DFT results

formula; symmetry; functional; remark; net magnetization [μ_B/atom]
triclinic CsAlAs2SeS4; P1; r2SCAN; -; 0.00
hexagonal Li3N; P6_3/m; r2SCAN; -; 0.00
cubic ZrCoNi4; F-43m; r2SCAN; -; 0.44
triclinic Ni7V16O48; P-1; r2SCAN+U; the magnetic order is undecided; 0.17
monoclinic Na8Ta9N18; C2/m; r2SCAN; the magnetic order is undecided; 0.02
smithsonite (ZnCO3); R-3c; r2SCAN; -; 0.00
AuCrO2; R-3m; r2SCAN+U; -; 0.00
Nd3Ac5O12; P3m1; r2SCAN; 4f moments left out; 0.00
B4 MgS; -; r2SCAN+rVV10; -; 0.00
tetragonal V2O5; I4/m; r2SCAN; -; 0.00
TaSbO4F2; C2/m; r2SCAN; -; 0.00
YCdPSe; P3m1; r2SCAN+rVV10; -; 0.00
monoclinic Ge2SiO6; P2_1/c; r2SCAN; -; 0.00
BiTa3O9; P21/m; r2SCANh; -; 0.00
rhombohedral CsSc11Te8Se8; R-3m; r2SCAN+rVV10; -; 0.00
monoclinic Sr4AcAsSe4; P2_1/m; r2SCAN+rVV10; -; 0.00
rhombohedral K3Ca12Bi4Se3Br9; R32; r2SCAN; -; 0.00
tetragonal YCoC2; P4_1; r2SCAN; the magnetic order is undecided; 0.00
TiGeSb6Te12; P3m1; r2SCAN+rVV10; -; 0.00
tetragonal TaMoSb; P4/nmm; r2SCAN; -; 0.00
monoclinic KNaLiBiO4; P2/c; r2SCAN+rVV10; -; 0.00
trigonal Ta2CSb2; P-3m1; r2SCAN; -; 0.00
orthorhombic Rh3InPb2; Cmmm; PBEsol; -; 0.00
hexagonal Cu2Ta3HS6; P6_3/mcm; r2SCAN+rVV10; -; 0.00
triclinic Cu4CoI5; P1; r2SCAN; the magnetic order is undecided; 0.20
orthorhombic LiMgN; -; r2SCAN; -; 0.00
orthorhombic CaTi2O4; Cmcm; r2SCAN+U; -; 0.00
WO3; P2/c; r2SCAN+U; -; 0.00
orthorhombic Na2CaNi; Cmcm; r2SCAN; the magnetic order is undecided; 0.00
1T-GeS2; P-3m1; optB86b-vdW; -; 0.00
tetragonal RbPd2Ge2; I4/mmm; r2SCAN+rVV10; -; 0.00
hexagonal Hf5Sn2B8; P-6m2; PBEsol; -; 0.00